| Formula | Space group | Method | Result | experiment |
|---|---|---|---|---|
| CHf₂O | R3̄m | SevenNet-0 (machine-learned potential) | bulk modulus B_0 212 GPa | - |
| chalcopyrite lithium gallium telluride | - | HSE06 | theoretical E_gap 2.52 eV | band gap = 2.31 eV (chalcopyrite) |